## ordered K₀.₅Li₀.₅I in #123
rSCAN results
remark: doubtful: it includes the strain energy of another functional's geometry
formation energy referenced to the Fm-3m phases of KI and LiI: 93.01 meV/atom

## KLi3I4 in Pm-3m
rSCAN results
remark: doubtful: it includes the strain energy of another functional's geometry
formation energy referenced to the Fm-3m phases of KI and LiI: 86.58 meV/atom